Simulation summary

DFT (r2SCAN) run on Au4LaBa3 (Pm, #6) finished: states at the Fermi level per eV per atom of its element (Ba 5d) = 0.79, states at the Fermi level per eV per atom of its element (La 5d) = 1.55, states at the Fermi level per eV per atom of its element (La 4f) = 0.11, states at the Fermi level per eV per atom of its element (Au 5d) = 0.042
DFT (r2SCAN) run on Ga2YCa (Fm-3m, #225) finished: states at the Fermi level per eV per atom of its element (Ca 3d) = 0.34, states at the Fermi level per eV per atom of its element (Y 4d) = 0.61, states at the Fermi level per eV per atom of its element (Ga 4s) = 0.033, states at the Fermi level per eV per atom of its element (Ga 4p) = 0.36
r²SCAN+rVV10 shifted to the HSE06 gap run on SnGeI4 (P2/m) finished: refractive index at 589 nm (along a) = 2.92, refractive index at 589 nm (along b) = 3.08, refractive index at 589 nm (along c) = 3.10
DFT (r2SCAN) run on Au2BaSi (I-42d, #122) finished: states at Fermi level with spin-orbit coupling = 0.10 per eV per atom
DFT (r2SCAN) run on SnHf4C2Te (P-6m2, #187) finished: states at the Fermi level = 0.28 per eV per atom
DFT (r2SCAN) run on Y7La5 (C2/m, #12) finished: mean Bader charge (La) = -0.12 e, mean Bader charge (Y) = 0.14 e
r²SCAN+rVV10 run on Sr6Si2NF (Fm-3m, #225) finished: gap slope with pressure = -36.7 meV/GPa, calculated gap slope with log volume = 1.68 eV, calculated least direct gap slope with log volume = 1.68 eV, hydrostatic bulk modulus = 45.8 GPa
DFT (r2SCAN) run on InKS2 (R-3m, #166) finished: hole mass (in the ab plane) = 0.64 m_e, hole mass (along c) = 6.3 m_e